Crystal; System; Theory; Remark; Result
4H-SiC; C–Mg complex (CSi–MgSi), Si h site and Si k site, spin polarization 2 μB at q=0, 1 μB at q=-1, metastable atomic arrangement at q=-1; HISS; "the spin is unsure; from an extrapolated curve; such barriers missed their lab check, and real ones can be far lower"; "classical electron-capture energy barrier from the crossing of the configuration-coordinate curves, initial charge 0 2.28 eV; classical hole capture barrier at charge -1 from the configuration coordinate diagram 0.21 eV"
monoclinic HfO₂; Nb–Si complex (NbHf–SiHf), overall spin moment 1 μB when the defect charge is +2, 0 μB when it is +1; HSE06; "the same atoms are lower as another defect; the host also self-traps holes; such barriers missed their lab check, and real ones can be far lower"; classical hole capture barrier at charge +1 from the configuration coordinate diagram 0.12 eV